Computed values

1. Ti8ZnSb2 (space group C2/m): r²SCAN first-neighbor distance r(Ti–Ti) 2.72 Å, nearest-neighbour Ti–Zn distance 2.79 Å, nearest-neighbour Ti–Sb distance 2.81 Å
2. ZrFeRhGa (space group F-43m): r²SCAN nearest-neighbour Fe–Ga distance 2.70 Å, nearest-neighbour Zr–Fe distance 2.70 Å, nearest-neighbour Zr–Rh distance 2.70 Å
3. rhombohedral Ca₂Pd₆GeB (space group R3̄m): r²SCAN nearest-neighbour Pd–B distance 2.07 Å, nearest-neighbour Pd–Ge distance 2.50 Å, nearest-neighbour Ca–Pd distance 3.03 Å
4. rhombohedral LaGaF₆ (space group R3̄m): r²SCAN nearest-neighbour Ga–F distance 1.88 Å, nearest-neighbour La–F distance 2.58 Å
5. cubic CaCuAgIn (space group F4̄3m): r²SCAN nearest-neighbour Ca–Ag distance 2.96 Å, nearest-neighbour Ca–Cu distance 2.96 Å, nearest-neighbour Cu–In distance 2.96 Å
6. orthorhombic Ti₅Rh₄Pd (space group Pmmm): r²SCAN nearest-neighbour Ti–Rh distance 2.61 Å, nearest-neighbour Ti–Pd distance 2.75 Å
7. monoclinic Pa₂SI₈ (space group C2/m): r2SCAN+rVV10 nearest-neighbour Pa–S distance 2.54 Å, nearest-neighbour Pa–I distance 2.87 Å
8. Cu2Au3 (space group Immm): r²SCAN nearest-neighbour Cu–Au distance 2.67 Å